Computed values

non-crystalline Se0.62Te0.28Ge0.1 / r2SCAN+rVV10 (remark: a learned potential made the glass) / volumetric mass density 4.716 g/cm^3 / Young modulus 15.055 GPa / mean coordination number ⟨r⟩ 2.287 / mean bond distance 2.498 Å / energy of formation ΔEf 0.008 eV/atom
non-crystalline Si0.42Te0.31Ge0.27 / r2SCAN+rVV10 (remark: a learned potential made the glass) / density d 4.39 g/cm^3
non-crystalline Si0.65Zn0.35O1.65 / r2SCAN+rVV10 (remark: a learned potential made the glass) / volumetric mass density 3.028 g/cm^3 / Young modulus 63.579 GPa / average cation coordination number 3.982 / mean bond distance 1.743 Å / energy of formation ΔEf -2.585 eV/atom
non-crystalline Se0.53Ge0.39S0.08 / r2SCAN+rVV10 (remark: a learned potential made the glass) / density d 4.26 g/cm^3
non-crystalline Sn0.69Zn0.12Ga0.1Al0.09O1.78 / r2SCAN+rVV10 (remark: a learned potential made the glass) / volumetric mass density 6.104 g/cm^3 / Young modulus 119.050 GPa / average cation coordination number 5.530 / mean bond distance 2.031 Å / energy of formation ΔEf -1.852 eV/atom
a-Co0.87Nb0.13 / r2SCAN (remark: a learned potential made the glass; some cells are partly ordered) / density d 8.91 g/cm^3
amorphous Ge28Sb27Te23Se22 / r2SCAN+rVV10 (remark: a learned potential made the glass) / volumetric mass density 5.471 g/cm^3 / Young modulus 28.385 GPa / mean coordination number ⟨r⟩ 2.910 / mean bond distance 2.678 Å / energy of formation ΔEf -0.010 eV/atom
amorphous Si52La25Mg23 oxide / r2SCAN+rVV10 (remark: a learned potential made the glass) / density d 3.78 g/cm^3
non-crystalline Zr0.41La0.3Hf0.21Sr0.08O1.77 / r2SCAN+rVV10 (remark: a learned potential made the glass) / volumetric mass density 6.465 g/cm^3 / Young modulus 111.195 GPa / average cation coordination number 6.546 / mean bond distance 2.284 Å / energy of formation ΔEf -3.696 eV/atom
amorphous Al55Si26P19 oxide / r2SCAN+rVV10 (remark: a learned potential made the glass) / density d 2.69 g/cm^3
non-crystalline silicon yttrium oxynitride (Si0.95Y0.05O0.439N1.024) / r2SCAN+rVV10 (remark: a learned potential made the glass) / volumetric mass density 3.062 g/cm^3 / Young modulus 197.299 GPa / average cation coordination number 4.141 / mean bond distance 1.767 Å / energy of formation ΔEf -1.605 eV/atom
a-W0.58Ir0.25Fe0.17 / r2SCAN (remark: a learned potential made the glass; some cells are partly ordered) / density d 18.0 g/cm^3
non-crystalline silicon boron oxynitride (Si0.54B0.46O0.904N0.578) / r2SCAN+rVV10 (remark: a learned potential made the glass) / volumetric mass density 2.308 g/cm^3 / Young modulus 93.132 GPa / average cation coordination number 3.510 / mean bond distance 1.573 Å / energy of formation ΔEf -1.994 eV/atom
a-Fe0.73B0.16Ta0.11 / r2SCAN (remark: a learned potential made the glass) / density d 9.03 g/cm^3
non-crystalline GaSnInOx (Ga:Sn:In = 59:33:8) / r2SCAN+rVV10 (remark: a learned potential made the glass) / volumetric mass density 5.961 g/cm^3 / Young modulus 128.981 GPa / average cation coordination number 5.163 / mean bond distance 1.987 Å / energy of formation ΔEf -1.889 eV/atom
non-crystalline Si0.52B0.34Mg0.14O1.69 / r2SCAN+rVV10 (remark: a learned potential made the glass) / volumetric mass density 2.287 g/cm^3 / Young modulus 55.050 GPa / average cation coordination number 3.740 / mean bond distance 1.620 Å / energy of formation ΔEf -2.810 eV/atom